Compound  Space group  Functional  Result
intermetallic LaGa2Al2  I4/mmm  r2SCAN  plasma frequency along the a axis 4.9 eV; ħω_p,c 6.0 eV
C14 MgIr2  -  r2SCAN  ωp 4.6 eV; square root of the mean-square Fermi velocity 0.41 ×10⁶ m/s; ħω_ln 11 meV; Allen–Dynes root-mean-square phonon frequency ω2 14 meV; Eliashberg function moment 2∫ω α²F(ω) dω 130 meV²; phonon energy at which the cumulative electron-phonon coupling λ(ω) reaches half its total 12 meV
SrNi2Si  Pmmn  r2SCAN  ωp 4.1 eV; square root of the mean-square Fermi velocity 0.59 ×10⁶ m/s; DOS at EF summed over both spin channels 0.33 per eV per atom; λep 0.16; electron–phonon transport coupling constant λtr 0.16; phonon energy at which the cumulative transport electron-phonon coupling reaches half its total 20 meV
Ag3BiSe4 (silver bismuth selenide)  I-42m  PBEsol+SOC  plasma frequency along the a axis 2.5 eV; ħω_p,c 2.1 eV
monoclinic Cu6Sn5  -  PBEsol  ωp 5.9 eV; square root of the mean-square Fermi velocity 0.84 ×10⁶ m/s; DOS at EF summed over both spin channels 0.33 per eV per atom; λep 0.32; electron–phonon transport coupling constant λtr 0.33; phonon energy at which the cumulative transport electron-phonon coupling reaches half its total 12 meV
intermetallic MgZrBi  P4/nmm  r2SCAN  ωp 2.9 eV; square root of the mean-square Fermi velocity 0.59 ×10⁶ m/s; ħω_ln 15 meV; Allen–Dynes root-mean-square phonon frequency ω2 18 meV; Eliashberg function moment 2∫ω α²F(ω) dω 37 meV²; phonon energy at which the cumulative electron-phonon coupling λ(ω) reaches half its total 19 meV
LaIrSi  P213  r2SCAN  ωp 2.5 eV; square root of the mean-square Fermi velocity 0.43 ×10⁶ m/s; ħω_ln 11 meV; Allen–Dynes root-mean-square phonon frequency ω2 19 meV; Eliashberg function moment 2∫ω α²F(ω) dω 110 meV²; phonon energy at which the cumulative electron-phonon coupling λ(ω) reaches half its total 10 meV
intermetallic VWMo6  P4/mmm  r2SCAN  ωp 7.0 eV; square root of the mean-square Fermi velocity 0.76 ×10⁶ m/s; ħω_ln 24 meV; Allen–Dynes root-mean-square phonon frequency ω2 26 meV; Eliashberg function moment 2∫ω α²F(ω) dω 200 meV²; phonon energy at which the cumulative electron-phonon coupling λ(ω) reaches half its total 25 meV